DFT results

IrSbPS4Br3 [P-1], Mg on Ir's site
functional: the study of a defect (r²SCAN+rVV10, along one configuration coordinate)
full width at half height of the defect luminescence band at 300 K: 0.30 eV

LiAl2AsS2 [I-4m2], Ge_As
functional: the study of a defect (r²SCAN+rVV10, along one configuration coordinate)
full width at half height of the defect luminescence band at 300 K: 0.39 eV
Huang–Rhys parameter S of the defect center: 9.5

Zn2SnS4 [I-4], Cu on Zn's site
functional: the study of a defect (r²SCAN, along one configuration coordinate)
full width at half height of the defect luminescence band at 300 K: 0.27 eV
Huang–Rhys parameter S of the defect center: 7.8

AlTeI [Pnma], Be on Al's site
functional: the study of a defect (r²SCAN+rVV10, along one configuration coordinate)
full width at half height of the defect luminescence band at 300 K: 0.37 eV
Huang–Rhys parameter S of the defect center: 18.0

RbGaSi2S6 [P1], Zn_Ga
functional: the study of a defect (r²SCAN, along one configuration coordinate)
full width at half height of the defect luminescence band at 300 K: 0.44 eV
Huang–Rhys parameter S of the defect center: 15.6

GaZn<sub>3</sub>RbS<sub>5</sub> [No. 15], P<sub>S</sub>
functional: the study of a defect (r²SCAN, along one configuration coordinate)
full width at half height of the defect luminescence band at 300 K: 0.36 eV
Huang–Rhys parameter S of the defect center: 11.2